Simulation summary

## rhombohedral HgInS2 in R-3m
r2SCAN meta-GGA results
bulk modulus: 66 GPa